Task: estimate the DFT-r2SCAN result for monoclinic Ga2Al2NP3(010) surface [Cm] (9.1 Å thick) (remark: doubtful: the cell isn't fully relaxed).
Answer: calculated smallest direct gap 1.465 eV